| Compound | Case | Theory | Remark | Result |
|---|---|---|---|---|
| zinc-blende SiGe | substitutional Os on the Si site, an ordered alloy, charge 0, atom: Si with 4 Ge at 2.40 to 2.42 Å, 3.9 Å from the defect | r²SCAN ΔSCF | such values missed their lab check; metastable, as the same atoms form a lower defect; one k-point can split like atoms by about 0.3 eV; the frozen core may make Si's shifts 10 to 20% too large | ΔE_B(Si 2p) relative to the perfect crystal -0.10 eV; Si 2p BE shift due to initial-state effects, relative to the perfect lattice -0.06 eV; ΔE_B(Si 2p) due to final-state effects (vs. the pristine host) -0.04 eV |
| SiO2 on Si0.75Ge0.25(001) biaxially strained to the Si lattice constant | Si atom (bonded to 1 O at 1.64 Å, 2 Si at 2.33 to 2.35 Å and 1 Ge at 2.39 Å; bonded to the added O; 1.0 Å into the Si0.75Ge0.25 from the interface) at a Si dangling bond (backed by two Si and one Ge, a model of the Pb1 centre) with added OH (charge 0; 0.2 Å into the amorphous SiO2 from the interface) in a stack | PBEsol ΔSCF on HSE06 geometries | atoms' shifts narrowly missed their lab check; one small model of the interface; the alloy is an ordered stand-in; the frozen core made Si's shifts 12% too large in test molecules | Si 2p core-level shift (CLS) from the mean binding energy inside the Si0.75Ge0.25 in the absence of the defect 0.57 eV; initial-state (IS) core-level shift ΔE_IS of Si 2p, with the mean binding energy inside the defect-free Si0.75Ge0.25 taken as zero 0.15 eV; screening contribution to the Si 2p core-level shift, referenced to the average inside the Si0.75Ge0.25 without the defect 0.42 eV |
| orthorhombic-phase (100) HfO2 on top of a-SiO2 | Si atom (bonded to 4 O at 1.60 to 1.67 Å; 2.3 Å from the defect's centre; 1.7 Å into the amorphous SiO2 from the interface) at interstitial H (charge +1; 1.4 Å into the amorphous SiO2 from the interface) in a stack | HSE06 ΔSCF | atoms' shifts narrowly missed their lab check; one small model of the interface; the frozen core made Si's shifts 12% too large in test molecules | Si 2p binding energy shift relative to the average inside the defect-free amorphous SiO2 0.56 eV |
| amorphous SiO2 between TiN(001) electrodes with 1.7 more O per nm² | Si atom (bonded to 3 O at 1.62 to 1.68 Å and 1 Si at 2.46 Å; 1.4 Å from the defect's centre; 3.5 Å into the amorphous SiO2 from the electrode's outer plane) at an O vacancy (3.9 Å into the amorphous SiO2 from the electrode's outer plane) in a stack | r²SCAN ΔSCF | atoms' shifts narrowly missed their lab check; one small model of the interface; the shift's zero is unsure by a few tenths of an eV; the frozen core made Si's shifts 12% too large in test molecules | Si 2p XPS chemical shift from the mean binding energy 3–5.5 Å from the metal electrode in defect-free amorphous SiO2 -1.22 eV |